DFT results

Compound, Functional, Reaction enthalpy at 298 K [eV]
reaction MoCp(CO)2(NO)(g) + 3 NH3(g) → Mo(s) + 4 HCN(g) + 3 CO(g) + 5 H2(g), CCSD(T) with measured sublimation enthalpies, 5.57